Computed values

Within transition-state theory on r²SCAN+rVV10, the etch step (*N)2(*NH)Si(SH) + HF(g) + H2O(g) → (*N)2SiF(SH) + *NH2 + H2O(g) (HF breaking the Si-N back bond (to *NH), with H2O as the proton's relay) on β-Si3N4(0001) with surface group densities of 6.0 nm⁻² for NH2 and 6.0 nm⁻² for NH (A_cell = 1.50 nm²) (remark: this method missed its lab check on barriers; a higher saddle may lie on the way; a proton is already shared or passed in the adsorbed state; the path runs on past a lower adduct; the products lie above the transition state) is found to have a log base 10 of the per-second reaction rate constant of the adsorbed species at 25 °C of -24.6, a log base 10 of the per-second reaction rate constant of the adsorbed species at 250 °C of -8.6 and a log base 10 of the per-second reaction rate constant of the adsorbed species at 600 °C of -0.2.